Simulation summary

1. PtPd2Cs2Se4 [Fmmm], -1.5% biaxial strain in the (010) plane: DFT-r2SCAN frequency of the lowest Γ-point optical mode (negative values denote imaginary frequencies) 45.19 cm-1, mean clamped-ion dielectric constant 6.542, zero-frequency electronic refractive index (directional average) 2.558
2. AlInPSb [P2_1/m]: DFT-r2SCAN (remark: without LO-TO splitting) maximum zone-center phonon frequency (no LO-TO splitting) 393 cm-1
3. Hf3S5Se [Cm]: r²SCAN+D3(BJ) hole effective mass (harmonic mean over directions) 0.474 m_0
4. SnGeO4 [Pmmm], +3% uniaxial strain along [100]: DFT-PBEsol (remark: without LO-TO splitting) maximum zone-center phonon frequency (no LO-TO splitting) 826 cm-1
5. TiRuAl2 [Fm-3m], on the lattice of TiAgAl2: DFT-r2SCAN calculated electronic band gap 0.00 eV
6. IrAg2Cu3 [P2/m]: DFT-r2SCAN unit cell dimension a 4.507 Å, b 2.733 Å, lattice parameter c 6.792 Å, D_calc 11.98 g/cm3, mean nearest-neighbour (NN) spacing 2.572 Å, cell angle beta (conventional cell) 97.51 deg
7. Cu3Ni [Pm-3m]: SCAN+rVV10 electronic density of states near the Fermi level (within about 0.2 eV) 0.548 states/eV per atom, mean Fermi velocity ⟨vF⟩ 4.732 10⁵ m/s
8. Al4InAsPSb3 [Cm]: DFT-r2SCAN formation energy from the elements -0.37 eV per atom